| compound | space group | case | functional | remark | result |
|---|---|---|---|---|---|
| In4N2PAs | P1 | - | DFT (r2SCAN) | - | a-axis lattice constant 3.858 Å; length of lattice vector b 6.698 Å; c lattice constant 6.848 Å |
| Li4SnPbI8 | P-1 | - | N12 | doubtful: it includes the strain energy of another functional's geometry | ΔHf -0.85 eV atom⁻¹ |
| TeAsCl | P63mc | sheet, 1 layer | HISS | - | calculated VBM–CBM gap 2.66 eV |
| MgVO3 | Cmcm | Au substituting for V, 25% Au | hybrid DFT (HSE06) | - | calculated widest DOS gap near the Fermi level EF 2.672 eV; calculated E_LUMO − E_HOMO 2.672 eV; M_tot per cell 2 Bohr magnetons; maximum site-projected spin moment 0.769 Bohr magnetons |
| ZnSiO3 | R3m | (11-20)-oriented surface, thickness t = 6.3 Å | DFT (r2SCAN) | - | average nearest-neighbour interatomic distance 1.730 Å; slab thickness d between the centres of the outermost atoms 4.958 Å; minimum interatomic distance 1.623 Å |
| Rh2CoAl4 | P4/mmm | neutral Rh antisite on the Co site, 28-atom cell, μi = μi(pure element) | DFT (r2SCAN) | - | defect formation enthalpy ΔHf -1.26 eV |
| CrCo7Rh | Imm2 | - | DFT (r2SCAN) | doubtful | average volume per atom 11.5 Å^3/atom |
| wolframite-type InNbO4 | - | (010)-oriented surface, thickness t = 5.8 Å | r2SCAN+SOC | - | surface formation energy 0.87 J/m^2 |
| Sr2NiO3Cl | - | (100) film, about 8 Å thick | DFT (r2SCAN) | - | electron affinity 4.85 eV |
| BaPbHgO2Br2 | Cm | (010)-oriented surface, thickness t = 4.1 Å | DFT (PBEsol) | - | E_vac − E_VBM 6.06 eV |
| Mg5Ta3N8 | R-3m | neutral Mg antisite on the Ta site, 32-atom cell, μi = μi(pure element) | hybrid DFT (HSE06) | doubtful: it includes the strain energy of another functional's geometry | defect formation enthalpy ΔHf 2.87 eV |
| cubic spinel ZnGa2O4 | - | Rh dopant on a Zn site, site fraction 1/4 | DD-PBE0 | - | calculated widest DOS gap near the Fermi level EF 3.589 eV; calculated E_LUMO − E_HOMO 3.589 eV; M_tot per cell 3 Bohr magnetons; maximum site-projected spin moment 2.087 Bohr magnetons |